Simulation summary

Calculations on the reaction B-C + HF → B-F + H-C of one molecule with one B-C bond in amorphous SiBCN with 8% H (modelled as Si28B24N54C8H10) (at one 1.59 Å bond picked for a low transition state, with the attacked B bonded to 2 N and 1 C, and the leaving C to 3 B and 1 Si at angles of 99°, 116° and 126° to the bond, before the molecule comes) with r2SCAN+rVV10 (remark: the glass is a bond-switching model) yield a Bader atomic charge Q of the attacked boron centre of 2.14 e and a partial charge (Bader) on the leaving C of -2.58 e.

Calculations on the reaction B-O + HCl → B-Cl + H-O of one molecule with one B-O bond in borophosphosilicate glass (Si₂₈B₆P₄O₇₅, B:P:Si = 3:2:14) (at the TS of one bond taken as typical, 1.35 Å long, attacked B 3-fold coordinated by O, leaving O attached to 1 B and 1 Si at 142° from the bond) with r2SCAN+rVV10 (remark: the glass is a bond-switching model; the highest of 2 saddles) yield a Bader atomic charge Q of the attacked boron centre of 2.37 e, a partial charge (Bader) on the leaving O of -1.52 e, a QTAIM charge of the molecule's Cl atom of -0.64 e and a partial charge (Bader) on the transferred H of 0.61 e.

Calculations on the reaction B-O + H2O → B-OH + H-O of one molecule with one B-O bond in amorphous Si₃₀B₈O₇₂ (borosilicate glass, 4 B : 15 Si) (at one 1.37 Å bond picked for a low transition state, with the attacked B bonded to 3 O, and the leaving O to 1 B and 1 Si at an angle of 124° to the bond, with the molecule beside it, before it reacts) with r2SCAN+rVV10 (remark: the glass is a bond-switching model) yield a Bader atomic charge Q of the attacked boron centre of 2.46 e, a partial charge (Bader) on the leaving O of -1.63 e, a QTAIM charge of the molecule's O atom of -1.30 e and a partial charge (Bader) on the transferred H of 0.67 e.

With r2SCAN+rVV10, we obtain for the reaction B-N + HF → B-F + H-N of one molecule with one B-N bond in sp²-hybridized amorphous BN (at one 1.51 Å bond picked for a low product, with the attacked B bonded to 3 N, and the leaving N to 3 B at angles of 105° and 135° to the bond, in the product) (remark: the glass is a bond-switching model; the molecule splits at another bond first) a Bader atomic charge Q of the attacked boron centre of 2.34 e, a partial charge (Bader) on the leaving N of -1.91 e, a QTAIM charge of the molecule's F atom of -0.86 e and a partial charge (Bader) on the transferred H of 0.42 e.